Calculated properties

| formula | symmetry | functional | remark | electron effective mass m* [m₀] |
|---|---|---|---|---|
| Ca3AsFBr2 | P4/mmm | TM | - | 0.41 |
| SnSi4C5 | I-4m2 | GFN1-xTB (tight binding) | - | 0.43 |
| Ag2CdSiSTe3 | Cm, monoclinic | r2SCAN+SOC | - | 0.12 |
| Ca3SeTe2 | Immm | vdW-DF3-opt2 | doubtful | 0.37 |
| B4AsP3 | P-43m, cubic | DFT-LDA | - | 0.39 |
| magnesium gallium selenide (MgGa2Se4) | R-3m, rhombohedral | r2SCAN+rVV10 | - | 0.14 |
| MgS2O6 | R3, rhombohedral | PBEsol+D3(BJ) | - | 0.80 |
| Sc2In3Ga3N8 | P3m1 | r²SCAN | - | 0.20 |
| copper mercury iodide (Cu2HgI4) | P-42m, tetragonal | DFT-LDA | doubtful | 0.21 |
| PbBe3TeSSe2 | Cm, monoclinic | MS2 | - | 0.50 |
| Sn2ZrSiO6 | R3, rhombohedral | SCAN+rVV10 | - | 0.98 |
| In2Ga2TeS5 | Cm, monoclinic | BEEF-vdW | - | 0.21 |